GaBr2I [P63/mmc, #194] by MVS → directionally averaged hole effective mass (harmonic mean) 1.225 m0
HgN2 [C2/m] by PBEsol → directionally averaged hole effective mass (harmonic mean) 0.499 m0
pyrite-type platinum diphosphide [Pa-3, #205] by PBEsol → directionally averaged hole effective mass (harmonic mean) 0.222 m0, arithmetic mean of the Voigt and Reuss shear moduli 124.9 GPa, E_VRH 309.4 GPa, C11 430.6 GPa, C12 79.90 GPa
Sc2Al3P3S3 [Pmm2, #25] by PBEsol (remark: doubtful) → directionally averaged hole effective mass (harmonic mean) 0.516 m0
CsSnI2Br [Pmmm] by PBEsol+D3(BJ) → directionally averaged hole effective mass (harmonic mean) 0.242 m0
TiSi3C4 [Amm2, #38] by sX-LDA (remark: doubtful) → directionally averaged hole effective mass (harmonic mean) 0.715 m0
Pb2CdS2Se [Imm2, #44] by PBEsol → directionally averaged hole effective mass (harmonic mean) 0.211 m0
Sn2GeS6 [R-3], at 4 GPa by r2SCAN+rVV10 → directionally averaged hole effective mass (harmonic mean) 0.612 m0
C10H8N2 [P21/c] by r2SCAN+D3(BJ) (remark: doubtful) → directionally averaged hole effective mass (harmonic mean) 3.978 m0
C10H6I6N2O2 [P-1] by r2SCAN+D3(BJ) → directionally averaged hole effective mass (harmonic mean) 2.726 m0
Rb2InGaAs2O [Cm], at 1 GPa by GLLB-SC (remark: doubtful) → directionally averaged hole effective mass (harmonic mean) 0.446 m0
BaTi2O5 [C2/m] by PBEsol → directionally averaged hole effective mass (harmonic mean) 3.011 m0
Ag2AlGaSe4 [I-4, #82], under biaxial strain of +1.6% in the (001) plane, other dimensions fixed by PBEsol → directionally averaged hole effective mass (harmonic mean) 0.205 m0, E_strained − E_unstrained 4.783 meV/atom, mean in-plane stress σ_∥ (positive = tensile) 1.986 GPa
Pb2KCuS2F2 [P-4m2, #115], using the Pb2AgCuS2F2 cell parameters by r2SCAN → directionally averaged hole effective mass (harmonic mean) 0.915 m0
GaSbAl4N2P4 [Cm] by SCAN+rVV10 → directionally averaged hole effective mass (harmonic mean) 0.772 m0
Be4ZnTe5 [I-4m2] by mBJ → directionally averaged hole effective mass (harmonic mean) 0.375 m0, median energy of optical transitions 5.612 eV
Cs3Tl2GaO6 [C2/m] by r2SCAN (remark: doubtful) → directionally averaged hole effective mass (harmonic mean) 1.807 m0
BeMg4Se3Te2 [Imm2, #44] by PBEsol (remark: doubtful) → directionally averaged hole effective mass (harmonic mean) 0.751 m0
N (elemental nitrogen) [C2/m, #12], pressure: 0.5 GPa by HSE06+D3 (remark: doubtful) → directionally averaged hole effective mass (harmonic mean) 4.978 m0
La2AlLuO6 [Pm, #6], +1% axial strain in the [001] direction by r2SCAN (remark: doubtful) → directionally averaged hole effective mass (harmonic mean) 3.176 m0
NaLiSnTeO6 [R3, #146] by r2SCAN (remark: doubtful) → directionally averaged hole effective mass (harmonic mean) 5.867 m0
HgI (mercury(I) iodide) [I4/mmm, #139], pressure: 0.5 GPa by r2SCAN+D3(BJ) → directionally averaged hole effective mass (harmonic mean) 0.518 m0
Sr2BiPO6 [Cmc21] by PBEsol (remark: doubtful) → directionally averaged hole effective mass (harmonic mean) 7.043 m0
GaAlB2As4 [P1, #1] by PBEsol → directionally averaged hole effective mass (harmonic mean) 0.193 m0, total-energy difference E − E(ordered Amm2) 19.53 meV/atom